## rhombohedral Al2PAs (R3m), Al(P)^{0} center (site 2 of 4), calculated in a cell of 48 atoms
DFT-PBEsol results
remark: doubtful: the moment doesn't fit the electron count, so bands are partly filled on this k-mesh
net magnetic moment of the simulation cell (spin only): 1.75 Bohr magnetons
highest spin magnetic moment among all atomic sites: 0.141 Bohr magnetons

## Bi4V2O11 (P-1), neutral V-on-Bi antisite (site 2 of 2), 34-atom cell
DFT-r2SCAN results
net magnetic moment of the simulation cell (spin only): 2 Bohr magnetons